Formula & Symmetry & Case & lab value & Method & Result \\
\hline
C2BiO3 & C2/m & -2.4% biaxial strain in the (100) plane, other dimensions held & - & HSE06+D3 & theoretical direct band gap 3.756 eV; strain energy 10.58 meV atom⁻¹; mean biaxial stress (tension positive) -4.710 GPa \\
rhombohedral SrCO$_3$ & R3m, No. 160 & +2% uniaxial strain along [1-100], other dimensions held & - & HSE12s & theoretical direct band gap 6.869 eV; strain energy 2.266 meV atom⁻¹; uniaxial normal stress (compression negative) 2.726 GPa \\
trigonal Cd$_3$Zn$_3$S$_2$Se$_4$ & P3m1, No. 156 & - & - & r2SCAN & theoretical direct band gap 1.234 eV \\
Ga5P3As2 & I-4m2 & - & GaP0.6As0.4 (alloy, F-43m): smallest direct gap = 2.16 eV (polycrystal, 1e+17 carriers per cm³, 300 K, electroreflectance) & PBE0 & theoretical direct band gap 2.676 eV \\
orthorhombic Cs$_2$SiP$_2$ & Ibam, No. 72 & - & - & HSE06 & theoretical direct band gap 2.425 eV \\
rhombohedral Sn$_3$Si$_5$ & R3m, No. 160 & - & - & MS-PBEl & theoretical direct band gap 0.428 eV \\
Hf2SiGeO8 & I-4m2 & - & - & HISS & theoretical direct band gap 8.167 eV \\
Y6WO12 & R-3 & -3% biaxial strain in the (11-20) plane & - & optB88-vdW & theoretical direct band gap 3.090 eV \\